With LDA, we obtain for substitutional Sb on the Ge site in Fe3Ge [Pm-3m, no. 221] (substituted fraction x = 1/8) a density of states within about 0.4 eV of the Fermi energy of 1.198 states/eV per atom, an electron spin polarization in an energy window around E_F of -55.78 % and a maximum atom-resolved spin moment of 2.101 μ_B.
Calculations on substitutional Zr on the Sr site in Sr2CaInN [P4/mmm, no. 123] (substituted fraction x = 1/16) with r2SCAN yield a density of states within about 0.4 eV of the Fermi energy of 0.692 states/eV per atom.
With r2SCAN, we obtain for the neutral Ni vacancy (5-fold site) in Sr2RhNi3Sb4 [P-4m2, no. 115] (30-site supercell) a density of states within about 0.4 eV of the Fermi energy of 0.585 states/eV per atom.
With WC, we obtain for substitutional Cd on the Zn site in Mg5AgZn2 [I4/mcm, no. 140] (25% Cd doping) a density of states within about 0.4 eV of the Fermi energy of 0.326 states/eV per atom.
Calculations on Ta5W2CN6 [P3m1, no. 156] with BEEF-vdW yield a density of states within about 0.4 eV of the Fermi energy of 0.306 states/eV per atom.
With r²SCAN+rVV10, we obtain for a neutral H interstitial defect in Hf6FeNi [C2/m, no. 12] (32-site supercell) a density of states within about 0.4 eV of the Fermi energy of 0.927 states/eV per atom.
With r²SCAN+SOC, we obtain for Ag7Cu2 [P-3m1, no. 164] a density of states within about 0.4 eV of the Fermi energy of 0.264 states/eV per atom.
With r2SCAN, we obtain for the neutral Sr vacancy (4-fold site) in Sr5Cu3 [Fmmm, no. 69] (32-site supercell) a density of states within about 0.4 eV of the Fermi energy of 0.673 states/eV per atom.
Calculations on RuRh2 [I4/mmm, no. 139] with PBEsol yield a density of states within about 0.4 eV of the Fermi energy of 1.027 states/eV per atom.
Calculations on substitutional Mn on the Zr site in dizirconium silicide (Zr2Si) [I4/mcm, no. 140] (substituted fraction x = 1/16) with HSE06 yield a density of states within about 0.4 eV of the Fermi energy of 0.420 states/eV per atom, an electron spin polarization in an energy window around E_F of 12.61 %, a total magnetic moment per cell of 2.022 μ_B and a maximum atom-resolved spin moment of 4.052 μ_B.
Calculations on PtNi2Cu3 [Cm] with OFR2 yield a density of states within about 0.4 eV of the Fermi energy of 1.135 states/eV per atom.
With HSE06, we obtain for ordered Al0.625Ga0.375P0.5As0.5 [P1, no. 1] a density of states within about 0.4 eV of the Fermi energy of 0.217 states/eV per atom.
Calculations on substitutional F on the N site (site 3 of 8) in ordered CrW0.5Mo0.5N2 [P3m1, no. 156] (4.17% F doping) with optB88-vdW yield a density of states within about 0.4 eV of the Fermi energy of 0.628 states/eV per atom.
With LDA, we obtain for MoOI3Cl [Cm, no. 8] a density of states within about 0.4 eV of the Fermi energy of 0.463 states/eV per atom.
Calculations on substitutional Re on the Mg site in spinel MgV2O4 (substituted fraction x = 1/4) with MS-B86bl (remark: not the ground state) yield a density of states within about 0.4 eV of the Fermi energy of 0.379 states/eV per atom, an electron spin polarization in an energy window around E_F of 92.12 %, a total magnetic moment per cell of 17 μ_B and a maximum atom-resolved spin moment of 2.085 μ_B.
With HSE06, we obtain for a neutral Cu-on-Pt antisite defect in HfPtPdCu [I-4m2, no. 119] (32-site supercell) a density of states within about 0.4 eV of the Fermi energy of 0.296 states/eV per atom.